molybdenum (space group #229), substitutional-interstitial Cl-O pair (Cl on the Mo site), 108-site supercell; RPBE on rescaled r2SCAN geometries (remark: not checked against measurements; the interaction reaches far, so further shells and periodic images may matter; only an order of magnitude, with no vibrational entropy); log10 of the equilibrium association constant K = [XY]/([X][Y]) in dilute solution at 100 °C (pair and free-solute concentrations per host atom): 24.1; log10 of the equilibrium association constant K = [XY]/([X][Y]) in dilute solution at 400 °C (pair and free-solute concentrations per host atom): 13.1